Simulation summary

formula & method & remark & adatom binding energy relative to the free atom (negative = bound) [eV] \\
\hline
a single Cu adatom on Co(0001) with W in a quarter of its top layer & r2SCAN+rVV10 & this method missed its lab check on metal adatoms; the added element's arrangement is assumed & -3.635 \\
single Ti adatom on the Ir(111) surface & PBEsol & the same calculation in r2SCAN+rVV10 missed its lab check on metal adatoms & -7.184 \\
a single Ru adatom on bare CoSi2(111), ending in a Si-Co-Si trilayer & r2SCAN+rVV10 & this method missed its lab check on metal adatoms; functionals disagree on its spin & -6.938 \\
a single Rh adatom on Ti(0001) & PBEsol & the same calculation in r2SCAN+rVV10 missed its lab check on metal adatoms; the program warned about an electronic state & -7.659 \\
a single Ru adatom on Cu(100) with Cr in a quarter of its top layer & r2SCAN+rVV10 & this method missed its lab check on metal adatoms; functionals disagree on its spin; the added element's arrangement is assumed & -4.396 \\
single Nb adatom on a pseudomorphic Nb monolayer on Mo(110) & r2SCAN+rVV10 & this method missed its lab check on metal adatoms; the added element's arrangement is assumed & -5.061 \\
isolated Ru adatom on Ta(110) with 25% Al in the top layer & RPBE & the same calculation in r2SCAN+rVV10 missed its lab check on metal adatoms; the added element's arrangement is assumed & -6.262 \\
palladium adatom on graphene & r2SCAN+rVV10 & this method missed its lab check on metal adatoms & -1.513 \\
single adatom of Cu on the Ru(0001) substrate capped with one pseudomorphic Ir layer & PBEsol & the same calculation in r2SCAN+rVV10 missed its lab check on metal adatoms; the added element's arrangement is assumed & -3.504 \\
isolated Ru adatom on W(110) with 25% Ga in the top layer & PBEsol & the same calculation in r2SCAN+rVV10 missed its lab check on metal adatoms; the added element's arrangement is assumed & -7.062 \\
a single Co adatom on bare GaAs(110) & HSE06+D3(BJ)//r2SCAN+rVV10 & the same calculation in r2SCAN+rVV10 missed its lab check on metal adatoms; it lies within the top layers, so is no ordinary adatom; D3's coefficients switch near this geometry & -2.159 \\
single Ni atom adsorbed on the Cl-passivated Si(100)-2×1 surface with one Cl per dimer atom & PBEsol & the same calculation in r2SCAN+rVV10 missed its lab check on metal adatoms; it lies within the top layers, so is no ordinary adatom & -5.070 \\
single Ir adatom on the Al(111) surface & PBEsol & the same calculation in r2SCAN+rVV10 missed its lab check on metal adatoms; the adatom is metastable, as it's lower once it enters or rearranges the surface & -7.561 \\
single adatom of Cu on the Rh(111) substrate capped with one pseudomorphic Ru layer & PBEsol & the same calculation in r2SCAN+rVV10 missed its lab check on metal adatoms; the added element's arrangement is assumed & -3.673 \\
individual nickel adatom on the surface of monolayer 1T-HfS₂ & PBEsol & the same calculation in r2SCAN+rVV10 missed its lab check on metal adatoms & -5.247 \\
single F adatom on the Ag(111) surface & r2SCAN+rVV10 & not checked against measurements & -3.719 \\